{"compound": "orthorhombic Hf₂NbRh₆Zn₃", "space_group": "Immm", "system": "-1.5% [010] uniaxial strain", "method": "MACE-MPA-0 (machine-learned potential)", "softest optical mode frequency at q = 0 (negative if unstable) [cm⁻¹]": 53.59}
{"compound": "monoclinic In₂GaAlSe₄", "space_group": "C2", "method": "DFT-PBEsol", "softest optical mode frequency at q = 0 (negative if unstable) [cm⁻¹]": 29.98, "ε_∞ (isotropic average)": 11.23, "zero-frequency electronic refractive index (directional average)": 3.351}
{"compound": "YBaCuFeO5", "space_group": "P4mm", "method": "PET-OMat-S (machine-learned potential)", "remark": "not the ground state", "softest optical mode frequency at q = 0 (negative if unstable) [cm⁻¹]": 84.55}
{"compound": "NaAuS2", "space_group": "C2/m", "method": "PET-OMAD-S (machine-learned potential)", "softest optical mode frequency at q = 0 (negative if unstable) [cm⁻¹]": 93.93, "mean κ_lat (T = 300 K) [W m-1 K-1]": 4.234, "average lattice thermal conductivity of the isotopically pure crystal at room temperature [W m-1 K-1]": 4.246}
{"compound": "ZrTi2O", "space_group": "Cmmm", "method": "MACE-MPA-0 (machine-learned potential)", "softest optical mode frequency at q = 0 (negative if unstable) [cm⁻¹]": 104.8}
{"compound": "tetragonal Ru₂Rh₄In₅Ga", "space_group": "I4mm", "system": "+3% [110] uniaxial strain", "method": "DFT-r2SCAN", "softest optical mode frequency at q = 0 (negative if unstable) [cm⁻¹]": 65.69}
{"compound": "tetragonal NaLi₃Se₂", "space_group": "P4̄m2", "method": "DFT-PBEsol", "softest optical mode frequency at q = 0 (negative if unstable) [cm⁻¹]": 96.37, "ε_∞ (isotropic average)": 4.275, "zero-frequency electronic refractive index (directional average)": 2.068, "birefringence (n_e − n_o)": -0.002}
{"compound": "tetragonal TiVPd₂Si₄", "space_group": "P4/mmm", "method": "DFT-PBEsol", "softest optical mode frequency at q = 0 (negative if unstable) [cm⁻¹]": 93.28}
{"compound": "orthorhombic GaNbO₄", "space_group": "Pnc2", "method": "DFT-r2SCAN", "softest optical mode frequency at q = 0 (negative if unstable) [cm⁻¹]": 119.2, "mean κ_lat (T = 300 K) [W m-1 K-1]": 5.176, "average lattice thermal conductivity of the isotopically pure crystal at room temperature [W m-1 K-1]": 5.185}
{"compound": "trigonal CoAg₃C₆N₆", "space_group": "P3̄1m", "method": "DFT (LDA)", "remark": "doubtful: it relaxed to a cell whose proportions differ from the given one's by over 8%", "softest optical mode frequency at q = 0 (negative if unstable) [cm⁻¹]": 54.72, "ε_∞ (isotropic average)": 3.991, "zero-frequency electronic refractive index (directional average)": 1.998, "birefringence (n_e − n_o)": 0.164}
{"compound": "trigonal RhPt₂Ga₂", "space_group": "P3̄m1", "method": "DFT (LDA)", "softest optical mode frequency at q = 0 (negative if unstable) [cm⁻¹]": 95.90}
{"compound": "TiPtCuIn", "space_group": "F-43m", "method": "DFT-HSE06", "softest optical mode frequency at q = 0 (negative if unstable) [cm⁻¹]": 99.45}